Compound & Space group & System & Functional & Defect formation enthalpy ΔHf [eV] \\
\hline
ScInN2 & Pmmm, No. 47 & neutral indium vacancy defect (site 1 of 2), relative to the pure elements, supercell of 24 atoms & DFT-r2SCAN & 5.0 \\